Simulation summary

- one Co atom on defect-free freestanding single-layer GaS, adsorption minimum, periodically repeated 64-atom sheet: r2SCAN+rVV10 HOMO level, with the atom-side vacuum level as zero -5.31 eV, E_LUMO − E_vac (atom side) -4.04 eV
- one Cu atom on free-standing pristine monolayer 1T-PtSe2, where it lands, in a periodic sheet of 48 atoms: HSE06+rVV10 on r2SCAN+rVV10 geometries (remark: the spin state depends on the k-mesh) HOMO level, with the atom-side vacuum level as zero -5.09 eV, E_LUMO − E_vac (atom side) -4.47 eV
- one Al atom on free-standing monolayer 1H-MoS2 with O substituting both S atoms of one column, adsorption minimum, periodically repeated 81-atom sheet: r2SCAN+rVV10 (remark: the spin state depends on the k-mesh) HOMO level, with the atom-side vacuum level as zero -4.47 eV, E_LUMO − E_vac (atom side) -4.37 eV
- one Nb atom on defect-free freestanding single-layer GaSe, adsorption minimum, periodically repeated 64-atom sheet: HSE06+rVV10 on r2SCAN+rVV10 geometries HOMO level, with the atom-side vacuum level as zero -4.00 eV, E_LUMO − E_vac (atom side) -3.21 eV
- one Ir atom on free-standing pristine monolayer 1H-MoS2, at 2% biaxial tension, adsorption minimum, periodically repeated 81-atom sheet: HSE06+rVV10 on r2SCAN+rVV10 geometries HOMO level, with the atom-side vacuum level as zero -5.85 eV, E_LUMO − E_vac (atom side) -4.89 eV
- one Na atom on a free-standing h-BN monolayer with a four-atom vacancy (one N atom plus its three nearest neighbors removed), adsorption minimum, periodically repeated 68-atom sheet: r2SCAN+rVV10 HOMO level, with the atom-side vacuum level as zero -5.78 eV, E_LUMO − E_vac (atom side) -5.16 eV
- one Sr atom on unsupported monolayer h-BN with a hole formed by removing one N and its three neighbours, its 6 rim atoms replaced with O, adsorption minimum, periodically repeated 68-atom sheet: r2SCAN+rVV10 HOMO level, with the atom-side vacuum level as zero -2.23 eV, E_LUMO − E_vac (atom side) -1.67 eV
- single Mn adatom on free-standing monolayer h-BN with one B monovacancy under 6% biaxial tensile strain, adsorption minimum, periodically repeated 71-atom sheet: HSE06+rVV10 on r2SCAN+rVV10 geometries HOMO level, with the atom-side vacuum level as zero -6.31 eV, E_LUMO − E_vac (atom side) -3.81 eV